Calculated properties

Formula & Space group & System & Functional & Remark & Result \\
\hline
Zn$_{8}$S$_{7}$Se & Pm & +1.5% uniaxial deformation along [010] & DFT-PBE & - & longest S–X distance (X = first-shell neighbor) 2.382 Å; average Poisson strain -0.415 % \\
InAl$_{3}$N$_{4}$ & P3m1 & - & DFT-PBE & - & conduction-band effective mass 0.25 m_e \\
Mg$_{2}$PdAl & F$\bar{4}$3m & - & vdW-DF & - & cell volume per atom 18 Å^3/atom \\
Nb2Cr2CN & P4mm & +3% uniaxial strain along [100] & PET-OMAD-S (machine-learned potential) & - & strain-induced change in total energy 8.078 meV per atom; σ$_{uniaxial}$ (tensile > 0) 7.782 GPa \\
Ta$_{3}$NbO$_{10}$ & Pm & - & TPSS & doubtful & conduction-band effective mass 0.47 m_e \\
Fe$_{7}$Ni & Im$\bar{3}$m & +1.6% isotropic strain within the (111) plane & RPBE & - & total magnetic moment per atom 2.4 μ_B/atom \\
NiTe & R3m & - & optB86b-vdW & - & mean density of states in a window of roughly ±0.2 eV centred on E$_{F}$ 0.576 states/eV per atom \\
MoPI & P-6m2 & - & optB88-vdW & - & total magnetic moment per atom 0.3 μ_B/atom \\
HfTaNb2N4 & C2/m & - & PET-OMat-S (machine-learned potential) & - & shear modulus (VRH average) 111.6 GPa; VRH-averaged elastic modulus E 294.6 GPa; Poisson's ratio (Voigt–Reuss–Hill average) 0.320; longitudinal wave velocity of the polycrystalline aggregate 6.155 km s⁻¹; transverse acoustic velocity v$_{T}$ in polycrystalline form 3.165 km s⁻¹; Debye temperature from elastic constants 471.6 K \\
SnSi11 & C2 & - & PET-OMat-S (machine-learned potential) & - & shear modulus (VRH average) 55.02 GPa; VRH-averaged elastic modulus E 134.5 GPa; Poisson's ratio (Voigt–Reuss–Hill average) 0.222; Vickers hardness (empirical model) 8.307 GPa; longitudinal wave velocity of the polycrystalline aggregate 7.470 km s⁻¹; transverse acoustic velocity v$_{T}$ in polycrystalline form 4.465 km s⁻¹ \\
Sc$_{2}$Ge$_{2}$Se$_{5}$ & P$\bar{3}$m1 & - & LDA (VWN) & - & conduction-band effective mass 0.22 m_e \\
Li4Cl3Br & Cmmm & - & DFT-PBE & without LO-TO splitting & highest phonon wavenumber at q = 0 (without LO–TO splitting) 396 cm-1 \\